MgLuPd4In2 in R-3m, +1.5% [0001] uniaxial strain by rSCAN -> electronic density of states near the Fermi level (within about 0.2 eV) 0.356 states/eV per atom
hafnium sesquioxide (Hf2O3) in C2/m, -1.5% [010] uniaxial strain by DFT-HSE06 -> electronic density of states near the Fermi level (within about 0.2 eV) 0.231 states/eV per atom